{"formula": "Cs2SrCdCl6", "sg": "Fm-3m", "xc": "PET-OMAD-S (machine-learned potential)", "formation enthalpy [eV/atom]": -1.93}
{"formula": "WIn2PO8", "sg": "Cmmm", "xc": "MS1", "formation enthalpy [eV/atom]": -1.72}
{"formula": "Mo2Pt3Ag3", "sg": "Amm2", "xc": "DFT-PBEsol", "formation enthalpy [eV/atom]": 0.21}
{"formula": "K2RbErI6", "sg": "R3", "xc": "DFT (r2SCAN)", "formation enthalpy [eV/atom]": -1.87}
{"formula": "MgLa2Y", "sg": "P4mm", "xc": "rMS-RPBEl", "formation enthalpy [eV/atom]": -0.04}
{"formula": "Ti2WNbC4", "sg": "P4mm", "xc": "DFT-PBEsol", "formation enthalpy [eV/atom]": -0.63}
{"formula": "Au3AgCu2", "sg": "P4/mmm", "xc": "AM05", "remark": "doubtful: it includes the strain energy of another functional's geometry", "formation enthalpy [eV/atom]": -0.05}
{"formula": "Li2BeS2", "sg": "Ibam", "xc": "mBEEF", "formation enthalpy [eV/atom]": -1.33}
{"formula": "Na2AuCuTe2", "sg": "P-6m2", "xc": "DFT (LDA)", "remark": "doubtful: it includes the strain energy of another functional's geometry", "formation enthalpy [eV/atom]": -0.44}
{"formula": "Sc3CoPd2Ag3Zn3", "sg": "Imm2", "xc": "DFT-PBEsol", "formation enthalpy [eV/atom]": -0.39}
{"formula": "SrCaSn", "sg": "Pnma", "xc": "DFT (r2SCAN)", "formation enthalpy [eV/atom]": -0.81}
{"formula": "Rh3Pt", "sg": "Pm-3m", "xc": "SCAN", "formation enthalpy [eV/atom]": -0.05}